DFT results

We ran HSE06 on Zr on Mg's site in MgO (Fm-3m) and found that its (2+/+) double donor level above the valence band is 4.89 eV, its (2+/+) double donor level below the conduction band is 1.65 eV, its (+/0) donor level above the valence band is 5.86 eV and its donor ionization energy (+/0) is 0.68 eV.
When the H interstitial (Hᵢ) in cation-ordered wurtzite Zn₃WN₄ is calculated with DD-RSH-CAM, the (+/-) transition level above the valence band is 3.01 eV and the (+/-) transition level below the conduction band is 1.20 eV.
When Zn-site In (In_Zn) in rhombohedral ZnAl₁₀O₁₆ (R3m) is calculated with HSE06, the (+/0) donor level above the valence band is 5.58 eV, the donor ionization energy (+/0) is 0.82 eV, the acceptor ionization energy (0/-) is 6.08 eV and the (0/-) acceptor level below the conduction band is 0.33 eV.
When a native O interstitial (Oᵢ) in trigonal ordered Ge₀.₇₅Si₀.₂₅O₂ (P3₂21) is calculated with HSE06, the (-/2-) double acceptor level above the valence band is 4.29 eV and the (-/2-) double acceptor level below the conduction band is 1.65 eV.
We ran HSE06 on the Ca–As complex (Ca_Ga–As_N) in wurtzite GaN (P6₃mc) (remark: As_N–Ca_Ga can rearrange into a lower defect) and found that its acceptor ionization energy (0/-) is 1.29 eV and its (0/-) acceptor level below the conduction band is 1.91 eV.
When O-site F (F_O) in hexagonal BaGeSi₃O₉ (P6̄c2) (Wyckoff position 12l (0.1, 0.43, 0.11)) is calculated with HSE06, the (+/-) transition level above the valence band is 4.79 eV and the (+/-) transition level below the conduction band is 1.21 eV.
We ran HSE06 on a Ca vacancy (V_Ca) in trigonal CaMg₂As₂ (P3̄m1) and found that its acceptor ionization energy (0/-) is 0.03 eV, its (0/-) acceptor level below the conduction band is 1.88 eV, its (-/2-) double acceptor level above the valence band is 0.11 eV and its (-/2-) double acceptor level below the conduction band is 1.80 eV.
Experimentally, SnO2 (rutile, P42/mnm) has a defect level below the conduction band of 0.0275 eV (for Sb, donor, donor density 9.4e16 cm-3) and a defect level below the conduction band of 0.034 eV (for Sb, donor, donor density 9.2e15 cm-3). When Sn-site Sb (Sb_Sn) in cassiterite (SnO₂) is calculated with HSE06 (remark: further charges may be stable), the (+/0) donor level above the valence band is 2.82 eV and the donor ionization energy (+/0) is 0.03 eV.